Computed values

## tungsten monocarbide (P$\bar{6}$m2), structure type WC, [0001] tensile test with a constant 2 GPa equal triaxial tensile prestress, otherwise relaxed, stress and strain zeroed after prestressing
DFT (r2SCAN) results
remark: past the first instability in r2SCAN
separation of the tungsten–carbon neighbours most extended by the load at 12.5% applied tensile strain: 2.300 Å
separation of the tungsten–carbon neighbours most extended by the load at 15% applied tensile strain: 2.321 Å
separation of the tungsten–carbon neighbours most extended by the load at 17.5% applied tensile strain: 2.343 Å
separation of the tungsten–carbon neighbours most extended by the load at 20% applied tensile strain: 2.365 Å
separation of the tungsten–carbon neighbours most extended by the load at 22.5% applied tensile strain: 2.386 Å
separation of the tungsten–carbon neighbours most extended by the load at 25% applied tensile strain: 2.407 Å